When ordered Cd0.25Hg0.75Se (space group P-43m) is calculated with PBEsol, the energy of formation is -0.31 eV/atom.
When BiF3 (space group P-3c1) is calculated with r2SCAN+SOC, the energy of formation is -2.44 eV/atom. When BiF3 (phase not stated) is measured, the formation enthalpy is -910.8 kJ/mol (298 K).
We ran r2SCAN on HfSnGe2O8 (space group Cmmm) and found that its energy of formation is -2.24 eV/atom.
We ran MACE-MPA-0 (machine-learned potential) on In3Al2B3P8 (space group P222) and found that its energy of formation is -0.10 eV/atom.
We ran PBEsol on PtCoSi2 (space group P2_1) and found that its energy of formation is -0.53 eV/atom.
We ran LDA on Mg3PtAu2 (space group P4/mmm) (remark: doubtful: it includes the strain energy of another functional's geometry) and found that its energy of formation is -0.70 eV/atom.
When PbZnPt3Sb (space group Amm2) is calculated with BLYP (remark: doubtful: it includes the strain energy of another functional's geometry), the energy of formation is -0.32 eV/atom.
We ran r2SCAN on Pd10Pt2AsP (space group I4/mmm) and found that its energy of formation is -0.26 eV/atom.
When Co4Mn4SiGe3 (space group Pm) is calculated with r2SCAN, the energy of formation is -0.31 eV/atom.
We ran HSE06 on La2Cs2SSe3 (space group P3m1) and found that its energy of formation is -2.03 eV/atom.
We ran r2SCAN on Cu3Au (space group I4/mmm) and found that its energy of formation is -0.04 eV/atom. Experimentally, Cu3Au (phase not stated) has a formation enthalpy of -6.84 kcal/mol (298.15 K).
When ScMnGe (space group Pnma) is calculated with r2SCAN (remark: not the ground state), the energy of formation is -0.68 eV/atom.
When ordered LaP0.8As0.2 (space group Immm) is calculated with r2SCAN, the energy of formation is -1.83 eV/atom.
When Zr4TiZn (space group P4/mmm) is calculated with r2SCAN, the energy of formation is -0.05 eV/atom.
When a sheet of BiRhBr6 (space group C2) (1 layer) is calculated with r2SCAN+rVV10 (remark: doubtful: it includes the strain energy of another functional's geometry), the energy of formation is -0.83 eV/atom.
We ran r2SCAN on ordered LaSe0.75S1.25 (space group P1) and found that its energy of formation is -2.11 eV/atom.
When ScMoC2 (space group P63/mmc) is calculated with HSE06 (remark: doubtful: it includes the strain energy of another functional's geometry), the energy of formation is -0.43 eV/atom.
We ran MACE-MPA-0 (machine-learned potential) on B3Si (space group Imma) and found that its energy of formation is -0.07 eV/atom.
When Ni5Cu4 (space group I4/mmm) is calculated with HSE06 (remark: doubtful: it includes the strain energy of another functional's geometry), the energy of formation is 0.07 eV/atom.
We ran MACE-MPA-0 (machine-learned potential) on Zr5Se8 (space group R-3m) and found that its energy of formation is -1.36 eV/atom.
When Sc3Rh4Cu (space group R-3m) is calculated with HSE06 (remark: doubtful: it includes the strain energy of another functional's geometry), the energy of formation is -1.01 eV/atom.
When ordered W0.5Mo0.5S2 (space group Pc) is calculated with MS-PBEl (remark: doubtful: it includes the strain energy of another functional's geometry), the energy of formation is -0.74 eV/atom.
When a freestanding sheet of SnW4S10 (space group Cm) (1 ML) is calculated with r2SCAN+rVV10 (remark: doubtful: it includes the strain energy of another functional's geometry), the energy of formation is -0.69 eV/atom.
When Zr5C4N (space group Immm) is calculated with r2SCAN+D3(BJ)-ATM, the energy of formation is -1.31 eV/atom.